Simulation summary

Calculations on monoclinic (P21/c) HfO2 with Mg on 3.12% of the cation sites and compensating vacancies on 1.56% of the O sites (clamped to the polar phase's (111) plane at -3% biaxial strain, in its own lowest orientation, one quasi-random Hf31MgO63 cell) with PBEsol (remark: not checked against measurements; the monoclinic phase is strongly distorted) yield a mean static permittivity (at fixed strain) of 20.1, a static permittivity normal to the film (at fixed strain, with its long axis at about 55° to the film's normal, its twofold axis at about 55° to the film's normal and the normal within its acute angle) of 19.9, a mean optical permittivity of 4.89, a lowest principal static permittivity (at fixed strain) of 15.7, a middle principal static permittivity (at fixed strain) of 19.5 and a highest principal static permittivity (at fixed strain) of 25.2.

Calculations on charge-compensated La-doped tetragonal Hf$_{0.5}$Zr$_{0.5}$O$_2$ (P42/nmc) with La on 12.5% of cation sites and vacancies on 3.12% of O sites (0 GPa, Hf$_{14}$Zr$_{14}$La$_4$O$_{62}$ quasirandom supercell, single configuration) with r²SCAN+rVV10 (remark: this method missed its lab check; the tetragonal cell is distorted, and is tetragonal only on average) yield a mean static permittivity (at fixed strain) of 32.9, a lowest principal static permittivity (at fixed strain) of 28.0, a middle principal static permittivity (at fixed strain) of 32.4 and a highest principal static permittivity (at fixed strain) of 38.4.

Calculations on monoclinic HfO$_2$, space group P21/c, with Ce substituted on 9.38% of the cation sublattice (0 GPa, Hf$_{29}$Ce$_3$O$_{64}$ quasirandom supercell, single configuration) with LDA yield a mean static permittivity (at fixed strain) of 18.8, a lowest principal static permittivity (at fixed strain) of 15.7, a middle principal static permittivity (at fixed strain) of 19.3 and a highest principal static permittivity (at fixed strain) of 21.4.

Calculations on perovskite-type LaLuO$_3$ ((001) epilayer, biaxial strain -2%, SG P21/m, pseudocubic a ≤ b, single domain, T = 0 K, const. strain) with r²SCAN+rVV10 with PBEsol's Born charges and ε∞ (remark: not checked against measurements) yield a mean static permittivity of 28.1, a static permittivity normal to the film of 31.3, a static permittivity along a of 23.0, a static permittivity along b of 30.2 and a static permittivity along c of 31.2.

Calculations on Ge-doped tetragonal Hf$_{0.5}$Zr$_{0.5}$O$_2$ (P42/nmc) with 3.12% of the cation sites substituted (0 GPa, Zr$_{16}$Hf$_{15}$GeO$_{64}$ quasirandom supercell, single configuration) with LDA (remark: the same calculation in r2SCAN+rVV10 missed its lab check; functionals disagree widely) yield a mean static permittivity (at fixed strain) of 38.0, a lowest principal static permittivity (at fixed strain) of 21.3, a middle principal static permittivity (at fixed strain) of 45.0 and a highest principal static permittivity (at fixed strain) of 47.6.

Calculations on ZrO$_2$ in the monoclinic P21/c phase, Nb substituting on 3.12% of cation sites and N on 1.56% of anion sites (0 GPa, Zr$_{31}$NbO$_{63}$N quasirandom supercell, single configuration) with PBEsol yield a mean static permittivity (at fixed strain) of 21.1, a lowest principal static permittivity (at fixed strain) of 17.0, a middle principal static permittivity (at fixed strain) of 22.3 and a highest principal static permittivity (at fixed strain) of 24.0.

With r²SCAN, we obtain for tetragonal (P42/nmc) HfO2 with Sc on 6.25% of the cation sites and compensating vacancies on 1.56% of the O sites (clamped to the polar phase's (001) plane at -2% biaxial strain, in its own lowest orientation, one quasi-random Hf30Sc2O63 cell) (remark: the same calculation in r2SCAN+rVV10 missed its lab check) a mean static permittivity (at fixed strain) of 50.3, a static permittivity normal to the film (at fixed strain, with its fourfold axis in the film's plane) of 75.9, a lowest principal static permittivity (at fixed strain) of 17.9, a middle principal static permittivity (at fixed strain) of 54.3 and a highest principal static permittivity (at fixed strain) of 78.8.

With PBEsol, we obtain for nitrogen-doped t-Hf$_{0.5}$Zr$_{0.5}$O$_2$ (P42/nmc), anion-site dopant fraction 9.38%, compensating oxygen-vacancy fraction 4.69% of O sites (0 GPa, Hf$_{16}$Zr$_{16}$O$_{55}$N$_6$ quasirandom supercell, single configuration) (remark: the same calculation in r2SCAN+rVV10 missed its lab check) a mean static permittivity (at fixed strain) of 38.0, a lowest principal static permittivity (at fixed strain) of 24.4, a middle principal static permittivity (at fixed strain) of 36.9 and a highest principal static permittivity (at fixed strain) of 52.8.

With r²SCAN+rVV10, we obtain for Hf$_{0.5}$Zr$_{0.5}$O$_2$ (Pca2₁) doped with Ti at 6.25% of the cation sublattice ((111) film, +3% biaxial strain, one Hf$_{15}$Zr$_{15}$Ti$_2$O$_{64}$ SQS) (remark: not checked against measurements; linear only in small fields) a mean static permittivity (at fixed strain) of 35.6, a static permittivity normal to the film (at fixed strain) of 35.9, a static permittivity along the long axis a (at fixed strain) of 22.5, a static permittivity along b (at fixed strain) of 34.1 and a static permittivity along the polar axis c (at fixed strain) of 50.1.

Calculations on Zr-substituted perovskite SrTiO$_3$ (1 Zr on Ti sites per 4 formula units) ((111) film at +2% biaxial strain, space group P1, pseudocubic axes a ≤ b ≤ c, single domain at 0 K and fixed strain) with r²SCAN+rVV10 with PBEsol's Born charges and ε∞ (remark: this method missed its lab check; for one orientation of the dopants; the cell is polar, so this may be a frozen ferroelectric's response; omits the quantum motion that keeps real SrTiO3 non-polar) yield a mean static permittivity of 64.4, a static permittivity normal to the film of 68.2, a static permittivity along a of 75.5, a static permittivity along b of 72.9 and a static permittivity along c of 44.9.

With HSE06, we obtain for polar orthorhombic (Pca21) Hf0.5Zr0.5O2 with In on 6.25% of the cation sites and Ta on 6.25% of the cation sites (stress-free, one quasi-random Hf14Zr14In2Ta2O64 cell) a mean static permittivity (at fixed strain) of 23.1, a static permittivity along the long axis a (at fixed strain) of 19.9, a static permittivity along b (at fixed strain) of 25.2 and a static permittivity along the polar axis c (at fixed strain) of 24.1.

Calculations on lanthanum-doped ZrO$_2$, monoclinic P21/c polymorph, 6.25% cation-site substitution, 1.56% of O sites vacant as compensation (in-plane cell vectors of the polar phase's (001) plane scaled by -2% biaxial strain, own orientation of lowest energy, one special quasi-random Zr$_{30}$La$_2$O$_{63}$ cell) with r²SCAN (remark: not checked against measurements) yield a mean static permittivity (at fixed strain) of 20.1, a static permittivity normal to the film (at fixed strain, with its long axis along the film's normal and its twofold axis in the film's plane) of 17.4, a mean optical permittivity of 4.87, a lowest principal static permittivity (at fixed strain) of 17.1, a middle principal static permittivity (at fixed strain) of 21.2 and a highest principal static permittivity (at fixed strain) of 21.9.

With LDA, we obtain for Pca2₁ ZrO$_2$:N (3.12% anion-site substitution, 1.56% of O sites vacant for charge compensation) ((001) film, ε$_{biaxial}$ = -2%, Zr$_{32}$O$_{61}$N$_2$ per cell) (remark: not checked against measurements) a mean static permittivity (at fixed strain) of 23.5, a static permittivity normal to the film (at fixed strain) of 26.4, a mean optical permittivity of 5.60, a static permittivity along the long axis a (at fixed strain) of 20.1, a static permittivity along b (at fixed strain) of 24.0 and a static permittivity along the polar axis c (at fixed strain) of 26.4.

With r²SCAN+rVV10, we obtain for Sc,Cl-codoped t-ZrO$_2$ (P42/nmc) with 3.12% Sc on the cation sublattice and 1.56% Cl on the anion sublattice (0 GPa, Zr$_{31}$ScO$_{63}$Cl quasirandom supercell, single configuration) (remark: this method missed its lab check; functionals disagree widely) a mean static permittivity (at fixed strain) of 62.6, a lowest principal static permittivity (at fixed strain) of 18.2, a middle principal static permittivity (at fixed strain) of 81.6 and a highest principal static permittivity (at fixed strain) of 88.0.

With LDA, we obtain for m-HfO$_2$ (P21/c) (polar-phase (011) in-plane lattice, ε$_∥$ = +2%, this phase in its lowest-energy epitaxial orientation) (remark: not checked against measurements) a mean static permittivity (at fixed strain) of 19.1, a static permittivity normal to the film (at fixed strain, with its long axis at about 45° to the film's normal, its twofold axis in the film's plane and the normal within its obtuse angle) of 20.4, a mean optical permittivity of 5.21, a lowest principal static permittivity (at fixed strain) of 16.8, a middle principal static permittivity (at fixed strain) of 19.7 and a highest principal static permittivity (at fixed strain) of 20.8.

Calculations on aluminum-doped Hf$_{0.5}$Zr$_{0.5}$O$_2$, monoclinic P21/c polymorph, 6.25% cation-site substitution, 1.56% of O sites vacant as compensation (in-plane cell vectors of the polar phase's (111) plane scaled by -2% biaxial strain, own orientation of lowest energy, one special quasi-random Hf$_{15}$Zr$_{15}$Al$_2$O$_{63}$ cell) with r²SCAN (remark: not checked against measurements; the monoclinic phase is strongly distorted) yield a mean static permittivity (at fixed strain) of 21.4, a static permittivity normal to the film (at fixed strain, with its long axis at about 55° to the film's normal, its twofold axis at about 55° to the film's normal and the normal within its acute angle) of 19.4, a mean optical permittivity of 4.60, a lowest principal static permittivity (at fixed strain) of 15.6, a middle principal static permittivity (at fixed strain) of 20.9 and a highest principal static permittivity (at fixed strain) of 27.6.

Calculations on TiO$_2$ (rutile) ((100) film at -0.5% biaxial strain, space group Pnnm, the ideal rutile cell's axes, single domain at 0 K and fixed strain) with LDA (remark: the same calculation in r2SCAN+rVV10 missed its lab check; undoped rutile TiO2 comes out much too soft) yield a mean static permittivity of 209, a static permittivity normal to the film of 190, a static permittivity along a of 190, a static permittivity along b of 164 and a static permittivity along c of 273.

Calculations on iron-doped HfO$_2$, monoclinic P21/c polymorph, 12.5% cation-site substitution, 3.12% of O sites vacant as compensation (0 GPa, Hf$_{28}$Fe$_4$O$_{62}$ quasirandom supercell, single configuration) with PBEsol yield a mean static permittivity (at fixed strain) of 19.2, a lowest principal static permittivity (at fixed strain) of 16.4, a middle principal static permittivity (at fixed strain) of 19.5 and a highest principal static permittivity (at fixed strain) of 21.8.

With LDA, we obtain for charge-compensated La-doped tetragonal ZrO$_2$ (P42/nmc) with La on 18.8% of cation sites and vacancies on 4.69% of O sites (0 GPa, Zr$_{26}$La$_6$O$_{61}$ quasirandom supercell, single configuration) (remark: the same calculation in r2SCAN+rVV10 missed its lab check; the tetragonal cell is distorted, and is tetragonal only on average; nearer to cubic than to tetragonal) a mean static permittivity (at fixed strain) of 31.0, a lowest principal static permittivity (at fixed strain) of 28.6, a middle principal static permittivity (at fixed strain) of 30.0 and a highest principal static permittivity (at fixed strain) of 34.4.

Calculations on iron-doped Hf$_{0.5}$Zr$_{0.5}$O$_2$, monoclinic P21/c polymorph, 6.25% cation-site substitution, 1.56% of O sites vacant as compensation (0 GPa, Hf$_{15}$Zr$_{15}$Fe$_2$O$_{63}$ quasirandom supercell, single configuration) with PBEsol yield a mean static permittivity (at fixed strain) of 20.0, a lowest principal static permittivity (at fixed strain) of 16.9, a middle principal static permittivity (at fixed strain) of 20.7 and a highest principal static permittivity (at fixed strain) of 22.3.

Calculations on (Lu, Ta)-codoped t-ZrO$_2$ (P42/nmc) with dopants on 6.25% and 6.25% of cation sites, respectively (0 GPa, Zr$_{28}$Lu$_2$Ta$_2$O$_{64}$ quasirandom supercell, single configuration) with HSE06 (remark: the same calculation in r2SCAN+rVV10 missed its lab check) yield a mean static permittivity (at fixed strain) of 53.5, a lowest principal static permittivity (at fixed strain) of 20.0, a middle principal static permittivity (at fixed strain) of 63.0 and a highest principal static permittivity (at fixed strain) of 77.4.

Calculations on Hf$_{0.5}$Zr$_{0.5}$O$_2$ (Pca2₁) doped with Ce at 6.25% of the cation sublattice ((001) film, +1% biaxial strain, one Hf$_{15}$Zr$_{15}$Ce$_2$O$_{64}$ SQS) with r²SCAN (remark: not checked against measurements) yield a mean static permittivity (at fixed strain) of 26.2, a static permittivity normal to the film (at fixed strain) of 27.3, a mean optical permittivity of 5.01, a static permittivity along the long axis a (at fixed strain) of 22.2, a static permittivity along b (at fixed strain) of 29.0 and a static permittivity along the polar axis c (at fixed strain) of 27.3.

Calculations on Ba-substituted rutile TiO$_2$ (16-f.u. supercell, 1 Ba_Ti, 1 oxygen vacancy) (lowest-energy configuration found, relaxed to zero stress, space group P1, ideal rutile axes with a ≤ b, single domain at 0 K and constant strain) with PBEsol (remark: the same calculation in r2SCAN+rVV10 missed its lab check; the rutile cell is partly reconstructed; the rutile cell can't hold a distortion that may lower it; the cell is polar, so this may be a frozen ferroelectric's response; undoped rutile TiO2 comes out much too soft) yield a mean static permittivity of 67.3, a static permittivity along a of 53.5, a static permittivity along b of 66.0 and a static permittivity along c of 82.3.

With r²SCAN+rVV10, we obtain for charge-compensated Y-doped tetragonal HfO$_2$ (P42/nmc) with Y on 6.25% of cation sites and vacancies on 1.56% of O sites (in-plane cell vectors of the polar phase's (111) plane scaled by -3% biaxial strain, own orientation of lowest energy, one special quasi-random Hf$_{30}$Y$_2$O$_{63}$ cell) (remark: this method missed its lab check; the tetragonal cell is distorted, and is tetragonal only on average) a mean static permittivity (at fixed strain) of 23.1, a static permittivity normal to the film (at fixed strain, with its fourfold axis at about 55° to the film's normal) of 24.1, a lowest principal static permittivity (at fixed strain) of 16.2, a middle principal static permittivity (at fixed strain) of 25.3 and a highest principal static permittivity (at fixed strain) of 27.9.